| Crystal | Symmetry | Method | Remark | Energy relative to the P3m1 phase [meV/atom] |
|---|---|---|---|---|
| silicon carbide (SiC) | #187 | SCAN | doubtful: it includes the strain energy of another functional's geometry | 1440 |